formula, space group, functional, result
dysprosium iron phosphide Dy₂Fe₁₂P₇, "Pm, #6", r2SCAN meta-GGA, number of 5d electrons per dysprosium atom in filled states 2.6; occupied Dy 5d band centre relative to EF -3.73 eV; number of 3d electrons per iron atom in filled states 6.8; occupied Fe 3d band centre relative to EF -2.91 eV; number of 3p electrons per phosphorus atom in filled states 3.9; occupied P 3p band centre relative to EF -5.30 eV
intermetallic SrCaCu₂, "R3m, #160", r2SCAN+rVV10, number of 3d electrons per copper atom in filled states 9.9; occupied Cu 3d band centre relative to EF -3.14 eV
rubidium hafnium fluoride Rb₅Hf₂F₁₃, "C2/m, #12", r2SCAN meta-GGA, number of 4p electrons per rubidium atom in filled states 6.0; centre of gravity of the occupied Rb 4p states with respect to the top of the valence band -6.82 eV; number of 5d electrons per hafnium atom in filled states 1.4; centre of gravity of the occupied Hf 5d states with respect to the top of the valence band -2.40 eV; number of 2p electrons per fluorine atom in filled states 5.7; centre of gravity of the occupied F 2p states with respect to the top of the valence band -1.29 eV
La2Rh2H5, Imma, r2SCAN meta-GGA, number of 5d electrons per lanthanum atom in filled states 1.9; occupied La 5d band centre relative to EF -3.58 eV; number of 4f electrons per lanthanum atom in filled states 0.2; occupied La 4f band centre relative to EF -2.67 eV; number of 4d electrons per rhodium atom in filled states 8.4; occupied Rh 4d band centre relative to EF -2.68 eV
BaAu2Sb2, P21/m, r2SCAN+rVV10, number of 5p electrons per antimony atom in filled states 3.9; occupied Sb 5p band centre relative to EF -3.28 eV
copper indium gallium telluride Cu₂InGaTe₄, "I4̄, #82", r2SCAN+rVV10, number of 3d electrons per copper atom in filled states 9.8; centre of gravity of the occupied Cu 3d states with respect to the top of the valence band -2.35 eV; number of 5s electrons per indium atom in filled states 1.2; centre of gravity of the occupied In 5s states with respect to the top of the valence band -6.50 eV; number of 5p electrons per indium atom in filled states 1.7; number of 4s electrons per gallium atom in filled states 1.2
intermetallic WRh₄Ir₂, "C2/m, #12", r2SCAN meta-GGA, number of 5d electrons per tungsten atom in filled states 4.7; occupied W 5d band centre relative to EF -3.65 eV; number of 4d electrons per rhodium atom in filled states 8.2; occupied Rh 4d band centre relative to EF -3.09 eV; number of 5d electrons per iridium atom in filled states 7.8; occupied Ir 5d band centre relative to EF -3.68 eV
intermetallic V₂Ru₃Ga, "P4/mmm, #123", r2SCAN meta-GGA, number of 3d electrons per vanadium atom in filled states 3.7; occupied V 3d band centre relative to EF -2.96 eV; number of 4d electrons per ruthenium atom in filled states 7.3; occupied Ru 4d band centre relative to EF -3.35 eV; number of 4s electrons per gallium atom in filled states 1.0; occupied Ga 4s band centre relative to EF -8.01 eV
La2SnAs4, P-4m2, r2SCAN+rVV10, number of 4s electrons per arsenic atom in filled states 1.6; occupied As 4s band centre relative to EF -10.69 eV; number of 4p electrons per arsenic atom in filled states 3.5; occupied As 4p band centre relative to EF -2.76 eV
K₃Os(SO₂)(CN)₄·H₂O, "P1̄, #2", r2SCAN+rVV10, number of 3p electrons per sulfur atom in filled states 2.5; centre of gravity of the occupied S 3p states with respect to the top of the valence band -6.41 eV
Ca6InGa, I4/mmm, r2SCAN meta-GGA, number of 4p electrons per gallium atom in filled states 3.0; occupied Ga 4p band centre relative to EF -1.36 eV
cadmium aluminum iodide CdAl₂I₈, "C2/m, #12", r2SCAN+rVV10, number of 4d electrons per cadmium atom in filled states 10; centre of gravity of the occupied Cd 4d states with respect to the top of the valence band -7.98 eV; number of 3p electrons per aluminum atom in filled states 1.8; number of 5p electrons per iodine atom in filled states 5.3; centre of gravity of the occupied I 5p states with respect to the top of the valence band -1.50 eV
C₄H₄AgN₃O₂, "Pca2₁, #29", r2SCAN+rVV10, number of 2p electrons per nitrogen atom in filled states 3.4; centre of gravity of the occupied N 2p states with respect to the top of the valence band -5.56 eV; number of 1s electrons per hydrogen atom in filled states 0.7; centre of gravity of the occupied H 1s states with respect to the top of the valence band -6.70 eV
silver plutonium fluoride AgPuF₆, "P3̄1c, #163", r2SCAN+U, number of 2p electrons per fluorine atom in filled states 5.4; centre of gravity of the occupied F 2p states with respect to the top of the valence band -3.91 eV
NdB₂C₂, "P4/mbm, #127", r2SCAN meta-GGA, number of 5d electrons per neodymium atom in filled states 1.8; occupied Nd 5d band centre relative to EF -4.12 eV; number of 2p electrons per boron atom in filled states 2.2; number of 2p electrons per carbon atom in filled states 3.4; occupied C 2p band centre relative to EF -5.20 eV
Bi4Co6O19, R3, r2SCAN+U, number of 6s electrons per bismuth atom in filled states 1.8; occupied Bi 6s band centre relative to EF -8.53 eV; number of 6p electrons per bismuth atom in filled states 1.2; occupied Bi 6p band centre relative to EF -3.79 eV; number of 3d electrons per cobalt atom in filled states 6.9; occupied Co 3d band centre relative to EF -3.68 eV